Calculated properties

r2SCAN+rVV10 gives orthorhombic Hf4ZnN2 in Cmcm, No. 63 a shear modulus of 123 GPa and an elastic modulus (E) of 305 GPa.
r2SCAN gives tetragonal Li8Ag in I4/mmm, No. 139 a shear modulus of 7 GPa and an elastic modulus (E) of 19 GPa.
r2SCAN gives tetragonal ordered TbSe0.5S0.5 in I4_1/amd, No. 141 a shear modulus of 44 GPa and an elastic modulus (E) of 115 GPa.
r2SCAN+rVV10 predicts that ZnPtO3 in R-3 has a shear modulus of 45 GPa and an elastic modulus (E) of 124 GPa.